Calculated properties

* ZnGa3ON3 [Pmn21], temperature: 300: Boltzmann equation in PET-MAD, on a structure that the potential relaxed and DFT didn't Tr(κL)/3 at 300 K (BTE, ML interatomic potential) 51.06 W m-1 K-1, lattice thermal conductivity (LTC) along the highest-LTC direction, MLFF-based BTE, 300 K 52.11 W m-1 K-1, κL along the lowest-κ direction at 300 K (MLIP, BTE) 50.18 W m-1 K-1, ratio of κL along the most conductive direction to that along the least conductive at 300 K (Boltzmann transport, ML interatomic potential) 1.04, Tr(κL)/3 of the isotope-pure crystal at 300 K from the phonon Boltzmann equation with an ML interatomic potential 53.37 W m-1 K-1, average fractional linewidth Γ/ω at T = 300 K from the phonon BTE with an ML potential 0.70 %
* BaNi2Co2O8 [Cmcm], temperature: 300: Boltzmann equation in PET-MAD, on a structure that the potential relaxed and DFT didn't Tr(κL)/3 at 300 K (BTE, ML interatomic potential) 21.05 W m-1 K-1, lattice thermal conductivity (LTC) along the highest-LTC direction, MLFF-based BTE, 300 K 30.71 W m-1 K-1, κL along the lowest-κ direction at 300 K (MLIP, BTE) 4.79 W m-1 K-1, ratio of κL along the most conductive direction to that along the least conductive at 300 K (Boltzmann transport, ML interatomic potential) 6.41, Tr(κL)/3 of the isotope-pure crystal at 300 K from the phonon Boltzmann equation with an ML interatomic potential 21.78 W m-1 K-1, average fractional linewidth Γ/ω at T = 300 K from the phonon BTE with an ML potential 0.68 %
* ordered Ba0.5Sr0.5Te [P4/mmm], temperature: 300: Boltzmann equation in PET-MAD, on a structure that the potential relaxed and DFT didn't Tr(κL)/3 at 300 K (BTE, ML interatomic potential) 5.44 W m-1 K-1, lattice thermal conductivity (LTC) along the highest-LTC direction, MLFF-based BTE, 300 K 6.17 W m-1 K-1, κL along the lowest-κ direction at 300 K (MLIP, BTE) 3.96 W m-1 K-1, ratio of κL along the most conductive direction to that along the least conductive at 300 K (Boltzmann transport, ML interatomic potential) 1.56, Tr(κL)/3 of the isotope-pure crystal at 300 K from the phonon Boltzmann equation with an ML interatomic potential 5.53 W m-1 K-1, average fractional linewidth Γ/ω at T = 300 K from the phonon BTE with an ML potential 1.34 %
* Zr10Co5Ir4CuSn2Bi8 [P-4], temperature: 300: Boltzmann equation in PET-MAD, on a structure that the potential relaxed and DFT didn't Tr(κL)/3 at 300 K (BTE, ML interatomic potential) 6.19 W m-1 K-1, lattice thermal conductivity (LTC) along the highest-LTC direction, MLFF-based BTE, 300 K 6.19 W m-1 K-1, κL along the lowest-κ direction at 300 K (MLIP, BTE) 6.18 W m-1 K-1, ratio of κL along the most conductive direction to that along the least conductive at 300 K (Boltzmann transport, ML interatomic potential) 1.00, Tr(κL)/3 of the isotope-pure crystal at 300 K from the phonon Boltzmann equation with an ML interatomic potential 6.22 W m-1 K-1, average fractional linewidth Γ/ω at T = 300 K from the phonon BTE with an ML potential 0.67 %
* Cu2MgHfO4 [P2/m], temperature: 300: Boltzmann equation in PET-MAD, on a structure that the potential relaxed and DFT didn't Tr(κL)/3 at 300 K (BTE, ML interatomic potential) 8.59 W m-1 K-1, lattice thermal conductivity (LTC) along the highest-LTC direction, MLFF-based BTE, 300 K 11.87 W m-1 K-1, κL along the lowest-κ direction at 300 K (MLIP, BTE) 5.63 W m-1 K-1, ratio of κL along the most conductive direction to that along the least conductive at 300 K (Boltzmann transport, ML interatomic potential) 2.11, Tr(κL)/3 of the isotope-pure crystal at 300 K from the phonon Boltzmann equation with an ML interatomic potential 8.72 W m-1 K-1, average fractional linewidth Γ/ω at T = 300 K from the phonon BTE with an ML potential 2.33 %
* CuMgO2 [C2/m], temperature: 300: Boltzmann equation in PET-MAD, on a structure that the potential relaxed and DFT didn't Tr(κL)/3 at 300 K (BTE, ML interatomic potential) 15.51 W m-1 K-1, lattice thermal conductivity (LTC) along the highest-LTC direction, MLFF-based BTE, 300 K 17.99 W m-1 K-1, κL along the lowest-κ direction at 300 K (MLIP, BTE) 11.45 W m-1 K-1, ratio of κL along the most conductive direction to that along the least conductive at 300 K (Boltzmann transport, ML interatomic potential) 1.57, Tr(κL)/3 of the isotope-pure crystal at 300 K from the phonon Boltzmann equation with an ML interatomic potential 15.82 W m-1 K-1, average fractional linewidth Γ/ω at T = 300 K from the phonon BTE with an ML potential 2.07 %
* lutetium vanadate (LuVO4) [I41/amd], temperature: 300, grain: 50: Boltzmann equation in PET-MAD, on a structure that the potential relaxed and DFT didn't Tr(κL)/3 at 300 K (BTE, ML interatomic potential) 6.63 W m-1 K-1, lattice thermal conductivity (LTC) along the highest-LTC direction, MLFF-based BTE, 300 K 8.35 W m-1 K-1, κL along the lowest-κ direction at 300 K (MLIP, BTE) 5.77 W m-1 K-1, ratio of κL along the most conductive direction to that along the least conductive at 300 K (Boltzmann transport, ML interatomic potential) 1.45, Tr(κL)/3 of the isotope-pure crystal at 300 K from the phonon Boltzmann equation with an ML interatomic potential 6.63 W m-1 K-1, average fractional linewidth Γ/ω at T = 300 K from the phonon BTE with an ML potential 2.21 % [expt.: thermal conductivity = 7.5 W/(m K) (single crystal, along a, undoped, approximate literature average)]
* trihafnium tetranitride (Hf3N4) [Pnma], temperature: 300: Boltzmann equation in PET-MAD, on a structure that the potential relaxed and DFT didn't Tr(κL)/3 at 300 K (BTE, ML interatomic potential) 5.19 W m-1 K-1, lattice thermal conductivity (LTC) along the highest-LTC direction, MLFF-based BTE, 300 K 8.57 W m-1 K-1, κL along the lowest-κ direction at 300 K (MLIP, BTE) 3.41 W m-1 K-1, ratio of κL along the most conductive direction to that along the least conductive at 300 K (Boltzmann transport, ML interatomic potential) 2.51, Tr(κL)/3 of the isotope-pure crystal at 300 K from the phonon Boltzmann equation with an ML interatomic potential 5.20 W m-1 K-1, average fractional linewidth Γ/ω at T = 300 K from the phonon BTE with an ML potential 2.86 %